Computed values

MACE-MPA-0 (machine-learned potential) gives SrSnTi2O6 (R3) (remark: doubtful: it relaxed to a cell whose proportions differ from the given one's by over 8%; without LO-TO splitting) a maximum zone-center phonon frequency (no LO-TO splitting) of 644 cm-1.

DFT (PBEsol) gives Ti2MoCo6Ni3 (R3m) (remark: without LO-TO splitting) a maximum zone-center phonon frequency (no LO-TO splitting) of 308 cm-1.

MACE-MPA-0 (machine-learned potential) predicts that TaMoCo2 (P21/m) (remark: without LO-TO splitting) has a maximum zone-center phonon frequency (no LO-TO splitting) of 210 cm-1.

PET-OMAD-S (machine-learned potential) predicts that Ge6Si5C3 (Cm) (remark: without LO-TO splitting) has a maximum zone-center phonon frequency (no LO-TO splitting) of 705 cm-1.